HSE06 predicts that Ge incorporated on the Zn sublattice in kesterite-type CZTS (1 out of 4) has a calculated largest E_g near the Fermi energy of 0.945 eV and a calculated energy gap between occupied and unoccupied states of 0.945 eV.

optB88-vdW gives Sb incorporated on the Te sublattice (site 1 of 2) in hexagonal SnTe₂ (tin ditelluride) in P6₃mc (1 out of 16) an average DOS within approximately ±0.4 eV of the Fermi level of 0.619 states/eV per atom.

PBEsol predicts that monoclinic La₃Au₂As₄ in C2/m has a Debye temperature (elastic) of 215.3 K.

HSE06 gives the (100) surface plane of monoclinic Nb₂Ti₃C₅ in C2/m (thickness t = 17.8 Å) a vacuum work function of 3.93 eV.